First-principles data

Al3Ni2 (P-3m1), freestanding (11-20) thin film (t = 1.2 nm), 6-atomic-layer-thick film by RPBE on rescaled r2SCAN geometries (remark: not checked against measurements) => excess energy over the bulk crystal (0 K) 0.221 eV/atom, excess energy per nominal surface area (0 K) 1.52 J/m²
ZrSi2 (Cmcm), freestanding (110) thin film (t = 0.84 nm), 14 atomic planes, both surfaces truncated at the Si plane 0.37 Å above the next Si plane by PBEsol on rescaled r2SCAN geometries (remark: not checked against measurements) => excess energy over the bulk crystal (0 K, surplus atoms referred to diamond Si) 0.448 eV/atom, excess energy per nominal surface area (0 K, surplus atoms referred to diamond Si) 1.82 J/m²
Re (P6_3/mmc), freestanding [2-1-10]-oriented nanowire, 0.74 nm in diameter,, 8 atoms per period by PBEsol on rescaled r2SCAN geometries (remark: not checked against measurements; partly reconstructed from the ideal cut) => excess energy over the bulk crystal (0 K) 1.866 eV/atom, excess energy per nominal surface area (0 K) 3.77 J/m²